First-principles data

With r2SCAN+U, we obtain for Cu2FeO4 (I41/amd) an EFG Vzz (O) of -7.68 ×10²¹ V/m², an O quadrupolar asymmetry parameter ηQ of 0.18, a magnitude of the O quadrupole coupling constant of 4.76 MHz and an O NQR frequency ν_NQR (highest line) of 1.42 MHz.
With r2SCAN+rVV10, we obtain for La₂NiTe (R3̄m, No. 166) an EFG Vzz (La) of -7.64 ×10²¹ V/m², a La quadrupolar asymmetry parameter ηQ of 0.00, a magnitude of the La quadrupole coupling constant of 38.0 MHz, a La NQR frequency ν_NQR (highest line) of 8.15 MHz, an EFG Vzz (Ni) of -1.15 ×10²¹ V/m² and a Ni quadrupolar asymmetry parameter ηQ of 0.00.
With r²SCAN, we obtain for ScNi6Ge6 (Immm) an EFG Vzz (Sc) of -2.53 ×10²¹ V/m², a Sc quadrupolar asymmetry parameter ηQ of 0.06, a magnitude of the Sc quadrupole coupling constant of 13.5 MHz and a Sc NQR frequency ν_NQR (highest line) of 2.89 MHz.
With r²SCAN, we obtain for La₄PdSn₃ (Pmm2, No. 25) an EFG Vzz (Pd) of 8.25 ×10²¹ V/m², a Pd quadrupolar asymmetry parameter ηQ of 0.67, a magnitude of the Pd quadrupole coupling constant of 132 MHz and a Pd NQR frequency ν_NQR (highest line) of 36.8 MHz.
Calculations on Ba6Bi2SbN (P21/c) with r2SCAN+rVV10 yield an EFG Vzz (Bi) of -10.5 ×10²¹ V/m², a Bi quadrupolar asymmetry parameter ηQ of 0.48, a magnitude of the Bi quadrupole coupling constant of 107 MHz, a Bi NQR frequency ν_NQR (highest line) of 17.6 MHz, an EFG Vzz (Sb) of 6.34 ×10²¹ V/m² and a Sb quadrupolar asymmetry parameter ηQ of 0.56.
With r²SCAN, we obtain for SrP₃N₆H (P2₁/c, No. 14) an EFG Vzz (Sr) of 5.68 ×10²¹ V/m², a Sr quadrupolar asymmetry parameter ηQ of 0.42, a magnitude of the Sr quadrupole coupling constant of 41.9 MHz, a Sr NQR frequency ν_NQR (highest line) of 6.88 MHz, an EFG Vzz (H) of 3.12 ×10²¹ V/m² and a H quadrupolar asymmetry parameter ηQ of 0.18.
With r²SCAN, we obtain for Pt₁₂InSn₃ (P4/mmm, No. 123) an EFG Vzz (In) of 0.40 ×10²¹ V/m², an In quadrupolar asymmetry parameter ηQ of 0.00, a magnitude of the In quadrupole coupling constant of 7.45 MHz and an In NQR frequency ν_NQR (highest line) of 1.24 MHz.
With r²SCAN, we obtain for Mn₅GaS₈ (F4̄3m, No. 216) an EFG Vzz (Ga) of 0.00 ×10²¹ V/m².
Calculations on Nb₆RuPd (Pm3̄, No. 200) with r²SCAN yield an EFG Vzz (Nb) of 10.6 ×10²¹ V/m², a Nb quadrupolar asymmetry parameter ηQ of 0.43, a magnitude of the Nb quadrupole coupling constant of 82.4 MHz, a Nb NQR frequency ν_NQR (highest line) of 13.5 MHz, an EFG Vzz (Ru) of 0.00 ×10²¹ V/m² and an EFG Vzz (Pd) of 0.00 ×10²¹ V/m².
Calculations on Ca₂Ag₂In (Immm, No. 71) with r²SCAN yield an EFG Vzz (In) of 2.90 ×10²¹ V/m², an In quadrupolar asymmetry parameter ηQ of 0.49, a magnitude of the In quadrupole coupling constant of 54.2 MHz and an In NQR frequency ν_NQR (highest line) of 8.85 MHz.
With r²SCAN, we obtain for MoCoZn₂ (P4mm, No. 99) an EFG Vzz (Mo) of 5.08 ×10²¹ V/m², a Mo quadrupolar asymmetry parameter ηQ of 0.00, a magnitude of the Mo quadrupole coupling constant of 2.70 MHz, a Mo NQR frequency ν_NQR (highest line) of 0.811 MHz, an EFG Vzz (Co) of 2.02 ×10²¹ V/m² and a Co quadrupolar asymmetry parameter ηQ of 0.00.
Calculations on Fr3MnH6 (Fm-3m) with r²SCAN yield an EFG Vzz (Mn) of 0.00 ×10²¹ V/m², an EFG Vzz (H) of 0.60 ×10²¹ V/m², a H quadrupolar asymmetry parameter ηQ of 0.00, a magnitude of the H quadrupole coupling constant of 0.041 MHz and a H NQR frequency ν_NQR (highest line) of 0.031 MHz.